Calculated properties

| Crystal | System | Theory | Remark | Result |
|---|---|---|---|---|
| vapor-phase N$_{2}$H$_{4}$ addition to MoOCl$_{4}$ producing Mo(NH$_{2}$NH)(OH)Cl$_{4}$ | - | PW6B95-D3(BJ)//ωB97X-D3(BJ) | not checked against measurements | H(products) − H(reactants) at 298 K -27.0 kJ/mol |
| gas-phase reaction Al(C2H5)2(hfac) → Al(CF2C(O)CHC(CF3)O)(C2H5) + CH3CH2F | hfac: hexafluoroacetylacetonate | RPBE//PBE0-D3(BJ) | not checked against measurements | 298 K enthalpy of reaction 72.9 kJ/mol |